When trigonal Ba$_{3}$Fe$_{2}$O$_{9}$Ru in P$\bar{3}$m1, no. 164 is calculated with hybrid DFT (HSE06), the calculated bandgap is 0.0 eV.
We ran DFT-PBEsol on the Al$_{\mathrm{Ga}}$ defect (site 2 of 3) in orthorhombic AuGa$_{4}$Pt$_{3}$Sr$_{2}$ in C222, no. 21 (1/12 substitution) and found that its density of states within about 0.4 eV of the Fermi energy is 0.503 states/eV per atom.
When G-phase Al$_{12}$Mn is calculated with optB88-vdW, the density of states within about 0.4 eV of the Fermi energy is 0.296 states/eV per atom.
When orthorhombic Co$_{4}$FeNi$_{6}$Pt in Immm, no. 71 is calculated with PBEsol+DMFT, the highest long-lived on-site d-electron moment in the paramagnetic (PM) phase is 2.455 μ_B and the instantaneous d-shell moment (maximum over sites) is 2.715 μ_B.
We ran BEEF-vdW on Ba2SnGe in P21/m and found that its density of states within about 0.4 eV of the Fermi energy is 0.504 states/eV per atom.
We ran DFT (r2SCAN) on a neutral Al vacancy (site 1 of 9) in Pt4NiCuAl9 in Cm (45-atom cell) and found that its mean outward relaxation of the nearest neighbours around the defect is -0.554 Å and its maximum host-atom displacement is 2.161 Å.
We ran DFT (r2SCAN) on the (11$\bar{2}$0) rhombohedral Co$_{3}$Cu$_{3}$Pt surface in R3m, no. 160 (film 6.4 angstroms in thickness) and found that its work function Φ is 4.6 eV.
We ran DFT (r2SCAN) on the Ag$_{\mathrm{Ir}}$ defect (site 3 of 3) in monoclinic Ir$_{3}$Ru$_{3}$W$_{2}$ in Pm, no. 6 (1/12 substitution) and found that its density of states within about 0.4 eV of the Fermi energy is 0.495 states/eV per atom.
We ran r2SCAN+SOC on the Ga$_{\mathrm{Si}}$ defect in hexagonal Si$_{3}$Y$_{5}$ in P6$_{3}$/mcm, no. 193 (1/12 substitution) (remark: doubtful: it includes the strain energy of another functional's geometry) and found that its energy of substitution is 0.5 eV.
We ran DFT (LDA) on a neutral Mg vacancy (next to 3 In, 7 Mg and 3 Zn) in Mg3ZnIn in C2/m (30-atom cell) and found that its density of states within about 0.4 eV of the Fermi energy is 0.377 states/eV per atom.
We ran r2SCAN+rVV10 on the Ti$_{\mathrm{Ni}}$ defect in trirutile-type NiO$_{6}$Ta$_{2}$ (1/4 substitution) and found that its energy of substitution is -3.3 eV.
When orthorhombic La$_{3}$NiSi$_{3}$ in Imm2, no. 44 is calculated with hybrid DFT (HSE06), the calculated bandgap is 0.0 eV.
We ran hybrid DFT (HSE06) on Te substituting for P (6-fold site) in KP in P212121 (1 in 16) (remark: doubtful: a label or description may not fit the structure that was computed) and found that its average distance from the impurity site to the 2 nearest atoms is 2.955 Å.
We ran BEEF-vdW on orthorhombic Au$_{2}$Ta in Cmmm, no. 65 and found that its atomic volume is 18 Å^3/atom.
When the (110) orthorhombic Hf$_{3}$MgN surface in Cmcm, no. 63 (film 9.4 angstroms in thickness) is calculated with DFT-PBEsol, the specific surface energy is 2.3 J/m2.
When monoclinic AgBiO$_{8}$W$_{2}$ in C2/m, no. 12 is calculated with hybrid DFT (HSE06), the unit-cell edge length a is 10.28 Å, the unit cell dimension b is 11.21 Å, the c is 7.293 Å, the ρ is 8.201 g/cc, the average nearest-neighbor distance is 1.910 Å and the conventional-cell β is 128.5 deg.
We ran MACE-MPA-0 (machine-learned potential) on trigonal Hf$_{2}$InNi$_{4}$Zn in P$\bar{3}$m1, no. 164 and found that its elastic stiffness c44 is 52.23 GPa, its Poisson's ratio (Voigt–Reuss–Hill average) is 0.330, its polycrystalline P-wave velocity is 4.573 km s⁻¹, its speed of sound (shear waves, polycrystal) is 2.303 km s⁻¹ and its Debye temperature from elastic wave velocities is 310.1 K.
When the (010) surface of Pb2CdS2Se in P1 (8.4 Å film) is calculated with DFT-PBEsol, the calculated bandgap is 1.0 eV.
When the Ni$_{\mathrm{i}}$ (q = 0) defect in tetragonal As$_{2}$BaIrNi in I$\bar{4}$m2, no. 119 (pure-element reservoirs, 25-atom supercell) is calculated with DFT (r2SCAN), the E$_{form}$ is 1.0 eV.
When the (10$\bar{1}$1) trigonal CHf$_{2}$N$_{4}$ surface in P$\bar{3}$m1, no. 164 (film 11.3 angstroms in thickness) is calculated with hybrid DFT (HSE06), the IP is 6.2 eV.
We ran DFT-PBEsol on the (10$\bar{1}$0) trigonal Pt$_{3}$SeTe$_{5}$ surface in P31m, no. 157 (film 12.1 angstroms in thickness) and found that its work function Φ is 4.9 eV.
We ran DFT (r2SCAN) on Nb substituting for Mo in Ta2WMo in F-43m (1 in 8) and found that its unit-cell edge length a is 6.450 Å, its average distance from the impurity site to the 8 nearest atoms is 2.821 Å and its atomic volume change ΔΩ/Ω$_{0}$ is 0.543 %.
When the (110) orthorhombic NbReS$_{2}$Te$_{2}$ surface in Imm2, no. 44 (film 5.1 angstroms in thickness) is calculated with DFT (r2SCAN), the IP is 4.9 eV.
When the (100) tetragonal Cd$_{2}$SeTe surface in P4/nmm, no. 129 (film 8.3 angstroms in thickness) is calculated with DFT (r2SCAN), the calculated bandgap is 1.3 eV.
We ran PBEsol+DMFT on a neutral N interstitial in ScMnFeB2 in I-4m2 (25-atom cell) and found that its highest long-lived on-site d-electron moment in the paramagnetic (PM) phase is 1.004 μ_B and its instantaneous d-shell moment (maximum over sites) is 2.148 μ_B.
When the v$_{\mathrm{Zr}}$ (q = 0) defect in rhombohedral V$_{3}$WZr$_{2}$ in R$\bar{3}$m, no. 166 (24-atom supercell) is calculated with DFT (r2SCAN), the density of states within about 0.4 eV of the Fermi energy is 1.341 states/eV per atom.
When the (100) tetragonal NiSb$_{2}$Tb surface in P4/nmm, no. 129 (film 8.6 angstroms in thickness) is calculated with hybrid DFT (HSE06) (remark: doubtful: it includes the strain energy of another functional's geometry), the specific surface energy is -0.1 J/m2.
When a thin (100)-oriented layer of Ni$_{5}$Pt$_{4}$ (~8 Å slab cut parallel to the {110} planes of the cubic parent structure) is calculated with DFT (r2SCAN), the net spin moment is 0.7 μ_B/atom.
When the (010) monoclinic BaCd$_{2}$Cs$_{2}$O$_{4}$ surface in C2/m, no. 12 (film 5.9 angstroms in thickness) is calculated with DFT (LDA), the conduction band minimum below the vacuum level is 1.9 eV.
When the (11$\bar{2}$0) trigonal In$_{6}$MgSn$_{2}$ surface in P$\bar{3}$m1, no. 164 (film 5.2 angstroms in thickness) is calculated with hybrid DFT (HSE06) (remark: doubtful), the work function Φ is 4.2 eV.
We ran TASK on rhombohedral As$_{2}$GeTe$_{4}$ in R$\bar{3}$m, no. 166 and found that its calculated maximum bandgap in the neighbourhood of the Fermi energy is 0.350 eV and its calculated occupied-unoccupied gap is 0.350 eV.
When monoclinic BiSb$_{3}$Se$_{4}$Te$_{2}$ in Cm, no. 8 is calculated with HSE06@PBE, the calculated minimum direct energy gap is 0.861 eV.